Calculated properties

According to WC, a (0001) slab of rhombohedral intermetallic FeCu2Al4 (R-3m) (t_film = 6.6 Å) has a net spin moment of 0.07 μB per atom.
At the rev-vdW-DF2 level, a (11-20) slab of rhombohedral intermetallic BaRhCu2 (R-3m) (t_film = 6.4 Å) shows a vacuum work function of 3.48 eV.
At the PBEsol level, tetragonal tin chromium telluride (SnCr2Te4) (I4_1/amd) shows a maximum site-projected spin moment of 3.145 μB.
According to PET-OMat-S (machine-learned potential), monoclinic intermetallic PtAg2 (P2/m) has an average volume per atom of 16.9 Å^3/atom.
At the N12 level, a neutral Cd-on-Zn antisite in MgCd2ZnO4 (P2/m) (32-atom cell, from the pure elements) (remark: doubtful: it includes the strain energy of another functional's geometry) shows a formation energy E_f of 0.91 eV.
According to r2SCAN, trigonal intermetallic CoCu3In6 (P3m1) has a density of electronic states g(E) within roughly 0.4 eV on either side of the Fermi level of 0.292 states/eV per atom.
At the HSE06 level, the (0001) surface of MoZn3 (P63/mmc) (4.4 Å film) shows a computed E_g of 0.00 eV.
According to HSE06, the point defect S_N in tetragonal LiMgBN2 (I-4m2) (1 in every 18 substituted) has a computed largest eigenvalue gap in the neighborhood of the Fermi level of 3.483 eV and a computed HOMO-LUMO energy gap ΔE_HL of 0.000 eV.
At the HSE06 level, a (10-10) slab of rhombohedral intermetallic BaPt3 (R-3m) (t_film = 5.2 Å) shows a density of electronic states g(E) within roughly 0.2 eV on either side of the Fermi level of 0.445 states/eV per atom.
At the r2SCAN level, tetragonal intermetallic Ba2Sr8Mg (P4/mmm) shows a lattice parameter a of 6.074 Å and a length of lattice vector c of 16.91 Å.
According to rev-vdW-DF2, B6P5N (P-62m) (remark: doubtful: the cell and its end members may not have kept one structure) has an energy of mixing ΔE_mix (reference states: BN and BP, both in space group P63/mmc) of 145.5 meV atom⁻¹.
According to LDA, the (10-10) surface of CoIn6Bi2 (P-62m) (13.8 Å film) has a density of electronic states g(E) within roughly 0.2 eV on either side of the Fermi level of 0.564 states/eV per atom.
According to r2SCAN, a (100) slab of monoclinic intermetallic Pd2AuAg2In2 (C2/m) (t_film = 9.1 Å) has a density of electronic states g(E) within roughly 0.2 eV on either side of the Fermi level of 0.390 states/eV per atom.
At the LDA level, a (110) slab of tetragonal intermetallic TiNi4 (I4/m) (t_film = 4.0 Å) shows a vacuum work function of 4.92 eV.
At the PBEsol level, a (10-10) slab of trigonal rubidium lithium titanium chloride (Rb2LiTiCl6) (P-3m1) (t_film = 6.0 Å) shows a surface formation energy of 0.11 J m-2.
According to PBEsol, a (110) slab of tetragonal intermetallic VW8 (I4/mmm) (t_film = 19.9 Å) has a vacuum work function of 4.87 eV.
According to BLYP, the point defect Bi_Te (next to 6 Li and 3 Na) in hexagonal sodium lithium telluride (NaLiTe) (P-62m) (1 in every 9 substituted) (remark: doubtful) has a net spin magnetic moment per cell of 0.407 μB and a maximum site-projected spin moment of 0.208 μB.
At the optB88-vdW level, the point defect Sn_i^{×} in orthorhombic niobium tin germanide (Nb5SnGe2) (Fmmm) (32 atoms per supercell) shows a density of electronic states g(E) within roughly 0.4 eV on either side of the Fermi level of 0.539 states/eV per atom.
According to PBEsol, Pd9NiSn2 (P4/mmm) (remark: not the ground state; doubtful) has a c33 of 226.4 GPa, a c44 of 81.44 GPa and a Poisson's ratio from the Hill-averaged bulk and shear moduli of 0.373.
According to LDA, Ti4Ag4Cu4Al3Ga (P-43m) (remark: doubtful: it includes the strain energy of another functional's geometry) has an energy of mixing ΔE_mix (reference states: TiAgCuAl and TiAgCuGa, both in space group F-43m) of 0.144 meV atom⁻¹.
According to mBEEF, the (100) surface of In2GaAsSb2 (I-4m2) (8.8 Å film) has a computed E_g of 0.77 eV.
At the rMS-RPBEl level, a (0001) slab of hexagonal Ti3AsSe3 (P6_3/m) (t_film = 8.8 Å) shows a density of electronic states g(E) within roughly 0.2 eV on either side of the Fermi level of 1.031 states/eV per atom.
According to PBEsol, a (10-10) slab of hexagonal intermetallic BaMgCu2 (P6_3/mmc) (t_film = 7.8 Å) (remark: doubtful) has a density of electronic states g(E) within roughly 0.2 eV on either side of the Fermi level of 0.474 states/eV per atom.
According to PBEsol, a (110) slab of tetragonal chromium silicide (Cr3Si4) (I4/mmm) (t_film = 10.7 Å) has a computed E_g of 0.00 eV.
At the HSE06 level, the (101) surface of TaMoN (P4/nmm) (5.7 Å film) shows a density of electronic states g(E) within roughly 0.2 eV on either side of the Fermi level of 0.518 states/eV per atom.
According to r2SCAN, tetragonal NiSO (P4/nmm) has a density of electronic states g(E) within roughly 0.4 eV on either side of the Fermi level of 0.748 states/eV per atom.
At the r2SCAN level, the point defect Li_i^{×} in trigonal lithium thallium gallium fluoride (LiTl2GaF6) (P-3m1) (30 atoms per supercell) shows a maximum displacement of a host atom from its unrelaxed position of 0.693 Å.
At the PBEsol level, a (001) slab of orthorhombic lanthanum palladium arsenide (La2PdAs) (Cmcm) (t_film = 8.7 Å) shows a vacuum work function of 3.04 eV.
At the r2SCAN level, tetragonal intermetallic ScZr5Zn4 (P4/mmm) shows a lattice parameter a of 3.304 Å, a length of lattice vector c of 17.85 Å, a crystal density of 6.497 g/cm3, a mean nearest-neighbor separation of 2.912 Å and a minimum nearest-neighbour distance of 2.874 Å.
At the r2SCAN level, a (110) slab of orthorhombic SrScAgSSe2 (Cmcm) (t_film = 11.5 Å) shows an EA of 3.43 eV.
At the PBEsol level, monoclinic CsHgBrI2 (P2_1/m) shows an average volume per atom of 44.6 Å^3/atom.
At the r2SCAN level, RhNiPt3 (Cm) shows an average distance between Ni and its 12 nearest neighbours of 2.715 Å and an average distance between Pt and its 12 nearest neighbours of 2.727 Å.